compound & symmetry & functional & vibrational free energy (50 K) [meV/atom] & vibrational free energy (100 K) [meV/atom] & vibrational free energy (200 K) [meV/atom] & vibrational free energy (298 K) [meV/atom] & vibrational free energy (600 K) [meV/atom] & vibrational free energy (1000 K) [meV/atom] \\
\hline
La3NS3 & No. 62 & r2SCAN & 36 & 32 & 14 & -14 & -142 & -371 \\